Calculated properties

r2SCAN+rVV10 run on Sc3CuGe3 (C2/m, no. 12), (20-1) face finished: specific surface energy = 1.2 J/m^2
r2SCAN+rVV10 run on ZnIn2TeS3 (Pm, no. 6), (001) face finished: specific surface energy = 0.1 J/m^2
DFT-r2SCAN run on LaAl3O6 (C2/c), (10-1) surface finished: specific surface energy = 0.8 J/m^2
r2SCAN+rVV10 run on Bi24PdSb7S48 (P1), (010) surface finished: specific surface energy = 0.3 J/m^2
r2SCAN+U run on Ba8Ca8CrMo7F56 (P1, no. 1), (02-1) face (remark: perhaps lowered by a distortion) finished: specific surface energy = 0.5 J/m^2
DFT-r2SCAN run on Ca2Pt7AlAs3 (I-4m2), (116) surface finished: specific surface energy = 1.0 J/m^2
r2SCAN+rVV10 run on SrAg2GeSe4 (I222, no. 23), (100) face finished: specific surface energy = 0.4 J/m^2
r2SCAN+rVV10 run on ordered CdTe0.25Se0.75 (P-43m, no. 215), (210) face finished: specific surface energy = 0.6 J/m^2
DFT-r2SCAN run on LaAgSi2 (Cmcm, no. 63), (061) face finished: specific surface energy = 1.0 J/m^2
DFT-r2SCAN run on Sc4CN (P2/m, no. 10), (11-1) face finished: specific surface energy = 1.3 J/m^2
DFT-r2SCAN run on BaCa7Ti8O24 (I-4m2), (110) surface finished: specific surface energy = 1.1 J/m^2
DFT-r2SCAN run on Sn2OF5 (C2/m, no. 12), (001) face finished: specific surface energy = 0.3 J/m^2
DFT-r2SCAN run on Nb4Ni2C (Fd-3m, no. 227), (211) face, spin polarisation off finished: specific surface energy = 2.8 J/m^2
DFT-r2SCAN run on OsSi (Pm-3m), (211) surface finished: specific surface energy = 2.2 J/m^2
DFT-r2SCAN run on Y4UPd15 (P4/mmm, no. 123), (001) face finished: specific surface energy = 1.5 J/m^2
DFT-r2SCAN run on Mg14AlBi (P-6m2, no. 187), (10-11) face finished: specific surface energy = 0.6 J/m^2
DFT-r2SCAN run on Sr4ZrN4 (P-1, no. 2), (1-13) face finished: specific surface energy = 0.9 J/m^2
r2SCAN+rVV10 run on In3GaP4 (I-42m), (102) surface finished: specific surface energy = 0.9 J/m^2
r2SCAN+rVV10 run on PtGa3(NO2)4(NO3)16 (C2), (31-1) surface (remark: perhaps lowered by a distortion) finished: specific surface energy = 0.2 J/m^2
DFT-r2SCAN run on CuSi15B8P8 (C2), (001) surface finished: specific surface energy = 1.4 J/m^2
DFT-r2SCAN run on Zr4SiAs (P4/mcc), (001) surface finished: specific surface energy = 1.9 J/m^2
DFT-r2SCAN run on Co4Al (I4/m, no. 87), (211) face finished: specific surface energy = 2.4 J/m^2
DFT-PBEsol run on Zr9O2N4 (P-3c1, no. 165), (11-21) face finished: specific surface energy = 2.4 J/m^2
r2SCAN+rVV10 run on Ga7AlSb8 (F-43m), (311) surface finished: specific surface energy = 0.8 J/m^2